Calculations on Mo(CO)6 adsorbed on Si(100)-(2×1), with one Cl on each dimer atom (1.18 nm² cell, gas at 10 Pa) with transition-state theory on HSE06-D3(BJ)//r2SCAN+rVV10 (remark: not checked against measurements) yield a log₁₀ of the equilibrium fractional surface coverage of the undissociated molecule at 250 °C, reactions excluded of -9.6.